According to r²SCAN+rVV10, the band of the Si-O stretch of OH bonded to Si (2 modes per cell) at the reacting site after the step O-HfCl3* + NH3 → O-HfCl2(NH2)* + HCl (earlier: HfCl4 binds at O-H and loses Cl as HCl) on α-cristobalite SiO<sub>2</sub>(101) surface with 4.9 single silanol groups per nm² (A<sub>cell</sub> = 1.6 nm²) (remark: the product may have lower forms) has a ⟨d⟩ of the stretching bonds of 1.612 Å and a longitudinal Cartesian force constant between the bonded atoms of 29.0 eV/Å².